According to LDA, a neutral Ga-site vacancy (site 3 of 3) in AlGa3N4 (space group P3m1) (supercell size: 32 atoms, reference: pure elements) has an E_f of 7.83 eV.

According to r2SCAN, a neutral Ge-site vacancy (site 3 of 5) in Ge5Si5Sn2 (space group Pm) (supercell size: 24 atoms, reference: pure elements) (remark: doubtful: it includes the strain energy of another functional's geometry) has an E_f of 2.77 eV.

At the PBE level, a neutral Ge-site vacancy (next to 4 Ge) in Ge5Si (space group Cm) (30-atom supercell at +1% equibiaxial strain parallel to (001), Si-rich growth conditions) (remark: doubtful: it includes the strain energy of another functional's geometry) shows an E_f of 2.30 eV.

According to PET-OMat-S (machine-learned potential), a neutral C-site vacancy (next to 6 Ti) in CHfNTi (space group R3m) (supercell size: 32 atoms, reference: pure elements) has an E_f of 1.19 eV.